LDA predicts that tetragonal ordered CaRu2BSn0.5Si1.5 [No. 107] has a cell volume per atom of 15.2 Å3/atom. HSE06 gives the (10-11) surface of CaSn2Bi2 [R-3m] (11.6 Å film) an electronic density of states near the Fermi level (within about 0.2 eV) of 0.332 states/eV per atom. HSE06 gives tetragonal ZrNbGa(100) surface [No. 129] (7.6 Å film) a workfunction of 3.60 eV. r²SCAN+rVV10 gives a neutral Se antisite on the Te site (site 7 of 7) in rhombohedral WV3SeTe7 [No. 160] (36-atom cell) an average outward breathing displacement of the defect's nearest neighbours of -0.091 Å and a maximum atomic displacement in the host lattice of 0.092 Å. r2SCAN predicts that the (11-20) surface of Hg3ZnTe4 [R3m] (9.1 Å film) has an electron affinity χ of 4.06 eV. PBEsol predicts that a (010)-oriented film of MnPdTe4 (about 8 Å thick ({11-20} on the underlying hexagonal axes), with Ni for the outermost Mn) (remark: doubtful) has an electronic density of states near the Fermi level (within about 0.2 eV) of 0.594 states/eV per atom. PBEsol predicts that Ni-site Rh in spinel nickel orthogermanate (1 in 8) has a total spin moment m_s of the cell of 13 Bohr magnetons and a largest local spin magnetic moment μ_spin of 1.516 Bohr magnetons. r²SCAN+D3(BJ) gives Sn2S2SeTe [Pm] a cell volume per atom of 26.2 Å3/atom. PBEsol predicts that hexagonal barium iridium trioxide (BaIrO3) [No. 186] has an E_form of -1.70 eV atom⁻¹. r2SCAN predicts that a neutral Cu antisite on the S site in orthorhombic CuHgSI [No. 33] (32-atom cell) has a total spin moment m_s of the cell of 1 Bohr magnetons and a largest local spin magnetic moment μ_spin of 0.095 Bohr magnetons. PBEsol predicts that Na-site Pb in cubic NaAg3ZrSe4 [No. 215] (1 in 4) has a substitutional energy of 2.84 eV. LDA gives trigonal AlBNP(11-20) surface [No. 156] (6.3 Å film) an electron affinity χ of 3.59 eV. vdW-DF3-opt1 predicts that hexagonal Hf6CuTe2(10-10) surface [No. 189] (19.5 Å film) (remark: doubtful: it includes the strain energy of another functional's geometry) has a specific surface energy of 1.50 J/m^2. r2SCAN predicts that Fe6GaGe [P4/mmm] has a net spin moment of 1.74 μB per atom. PBEsol gives trigonal BaTlAs [No. 156] a cell volume per atom of 32.3 Å3/atom. PBEsol predicts that orthorhombic Ta5NbMo6 [No. 71] has an electronic density of states near the Fermi level (within about 0.4 eV) of 0.707 states/eV per atom, a G_H of 90.31 GPa, a modulus of elasticity (Hill average) of 241.3 GPa, a VRH Poisson's ratio of 0.336, a speed of sound (longitudinal, polycrystalline) of 5.233 km s⁻¹ and a S-wave velocity of the polycrystalline material of 2.601 km s⁻¹. HISS predicts that the (111) surface of Mg2Sc6N [Fm-3m] (5.2 Å film) (remark: doubtful: it includes the strain energy of another functional's geometry) has a specific surface energy of 1.26 J/m^2. HSE06 gives a neutral O interstitial in BaH2O7Br2 [C2/c] (24-atom cell) (remark: doubtful) a theoretical largest gap near E_F of 5.867 eV and a theoretical gap between the highest occupied and lowest unoccupied levels of 5.867 eV. r2SCAN gives the (100) surface of TaNiSi [Pnma] (6.2 Å film) a specific surface energy of 3.13 J/m^2. HSE06 predicts that tetragonal Ti2FePt(110) surface [No. 123] (8.1 Å film) has a workfunction of 4.30 eV. PBEsol gives Bi-site Sn (site 1 of 2) in orthorhombic dibismuth tetroxide (BiO2) [No. 52] (1 in 16) a substitutional energy of 0.12 eV. r2SCAN predicts that monoclinic Co2Pt2Cu3 [No. 12] has a shortest interatomic contact of 2.542 Å. PBEsol gives trigonal MnNi3Zn2(10-10) surface [No. 164] (3.5 Å film) a workfunction of 4.33 eV. r2SCAN gives Rh substituting for Co (6-fold site) in Co2Al5 [P63/mmc] (1 in 8) (remark: doubtful: the average over energy may be far from the value at the Fermi level itself, and can even change the other way) an electronic density of states near the Fermi level (within about 0.4 eV) of 0.242 states/eV per atom. vdW-DF2 gives Zr-site Ta (15-fold site) in hexagonal Zr5Ge3 [No. 193] (10% Ta) an electronic density of states near the Fermi level (within about 0.4 eV) of 0.622 states/eV per atom. r2SCAN predicts that triclinic ordered Zr3NiSi2.5Ge0.5 [No. 1] (middle pair) (remark: doubtful: the reference from which the result counts may be unsound) has a pair association energy (negative favors association) of 0.120 eV. r2SCAN gives tetragonal RuZn4 [No. 87] a lattice parameter a of 6.289 Å and a unit-cell parameter c of 3.445 Å. r2SCAN gives tetragonal Ti8Ta [No. 139] a lattice parameter a of 8.760 Å, a unit-cell parameter c of 4.091 Å, a mass density of 5.965 g/cm^3, an average distance from each atom to its closest neighbor of 2.898 Å and a shortest interatomic contact of 2.894 Å. r²SCAN+SOC predicts that the neutral Zr self-interstitial in rhombohedral Al4HfZr2C6 [No. 166] (52-atom cell) has an electronic density of states near the Fermi level (within about 0.4 eV) of 0.066 states/eV per atom. r2SCAN gives S-site vanadium in tetragonal anhydrous magnesium sulfate (MgSO4) [No. 82] (1 in 4) a R at 589 nm of 5.346 %, a real part of the complex refractive index at 589 nm of 1.600, an extinction coefficient at 589 nm of 0.036, a real part of the complex refractive index at 193 nm of 1.517 and an extinction coefficient at 193 nm of 0.176. r2SCAN predicts that rhombohedral ordered Sc0.25In0.5Al0.25N(11-20) surface [No. 160] (6.3 Å film) has a specific surface energy of 1.97 J/m^2. PBEsol gives a neutral Au vacancy in cubic V6IrAu [No. 200] (32-atom cell, from the pure elements) an E_f of 3.63 eV.